First-principles data

We ran r2SCAN+D4 on HgCuSeBr (space group Pmma, #51) and found that its density-of-states mass of the electrons is 0.35 mₑ, its electrons' least distance to the next band, among the states near their edge is 0.70 eV, its electron mass in the lightest direction is 0.25 mₑ, its electron mass in the heaviest direction is 0.55 mₑ, its electrons' distance to the next band at their edge is 0.82 eV and its density-of-states mass of the holes is 2.77 mₑ.